formula  system  functional  remark  out-of-plane IR intensity per cell [km/mol]
clean Si(001)-2×1  band of the scissor of PH2 bonded to Ge (one mode per cell) at the reacting site after the step PH3(g) → PH2* + H* (at the two atoms of one dimer (bare Ge and bare Ge)), 2.4 nm² cell  r2SCAN+rVV10  not checked against measurements; the product may have lower forms  1.0
Ru(0001) covered by a quarter monolayer of hcp-hollow O in a (2×2) structure  band of the symmetric Ru-C stretch of CH3 bonded to three Ru (one mode per cell) at the reacting site after the step AlMe3 → AlMe2* + Me*, 1.0 nm² cell  rev-vdW-DF2  not checked against measurements; the product may have lower forms  0.5